Computed values

* amorphous SiO2 with 4.1 OH per nm², band of the scissor of CH2 bonded to C and Si (one mode per cell) at the reacting site after the step O-H* + Si(nPr)(OMe)3 → O-Si(nPr)(OMe)2* + MeOH, 1.5 nm² cell: rev-vdW-DF2 (remark: such values missed their lab check in r2SCAN+rVV10; one small patch, and a learned potential made the glass; the product may have lower forms) harmonic vibrational frequency 1389 cm^-1
* clean Si(001)-2×1, band of the Ge-Si stretch of SiH3 bonded to Ge (mixed with the motion of the slab's own bonds; one mode per cell) at the reacting site after the step SiH4(g) → SiH3* + H* (at neighbouring atoms of two dimers in one row (bare Si and bare Ge)), 2.4 nm² cell: rev-vdW-DF2 (remark: the product may have lower forms) harmonic vibrational frequency 337 cm^-1